Q: What does HSE06 hybrid DFT give for an As vacancy near the pseudomorphic In₀.₅Ga₀.₅As/InP(001) interface (9.6 Å into In₀.₅Ga₀.₅As from interface no. 2, site having 2 Ga and 2 In atoms as bonding partners) (remark: one site in one model; one charge is only metastable; not converged with the cell's size; this method missed its lab check; includes rebonding)?
A: The optical (vertical) defect level for charge 0 → -1, referenced to the valence band edge of In₀.₅Ga₀.₅As is 1.09 eV, the lattice relaxation energy following the vertical 0 → -1 transition is 0.40 eV, the optical (vertical) defect level for charge -1 → 0, referenced to the valence band edge of In₀.₅Ga₀.₅As is 0.39 eV, the lattice relaxation energy following the vertical -1 → 0 transition is 0.30 eV and the mass-weighted displacement ΔQ between charge states 0 and -1 is 8.1 amu^½ Å.

Q: What does HSE06 hybrid DFT give for an As vacancy near the interface of Al₂O₃ on an As-terminated In₀.₅Ga₀.₅As(001) surface (at 3.8 Å into In₀.₅Ga₀.₅As off interface 1, the As-terminated In₀.₅Ga₀.₅As (001) upper face bordering Al₂O₃, with bonds to 2 Ga and 2 In) (remark: one site in one model; a metastable level; includes a wider rearrangement of the stack; not converged with the cell's size; this method missed its lab check)?
A: The optical (vertical) defect level for charge 0 → -1, referenced to the valence band edge of In₀.₅Ga₀.₅As is 0.68 eV, the lattice relaxation energy following the vertical 0 → -1 transition is 0.31 eV, the optical (vertical) defect level for charge -1 → 0, referenced to the valence band edge of In₀.₅Ga₀.₅As is 0.10 eV, the lattice relaxation energy following the vertical -1 → 0 transition is 0.27 eV and the mass-weighted displacement ΔQ between charge states 0 and -1 is 3.9 amu^½ Å.